Calculated properties

rev-vdW-DF2//r2SCAN+rVV10 gives the reaction O-H* + BH3 → O-BH2* + H2 (first ligand exchange) on α-cristobalite SiO2(101) surface with 4.9 single silanol groups/nm² (in-plane supercell area of 1.63 nm²) (remark: not checked against measurements) an adsorption energy prior to reaction (negative values indicate binding) of -0.87 eV, a ΔE_rxn (separated reactants → separated products) of -1.36 eV, a relative energy of the adsorbed product state before desorption (separated reactants = 0) of -1.44 eV and a volatile by-product desorption energy of 0.08 eV.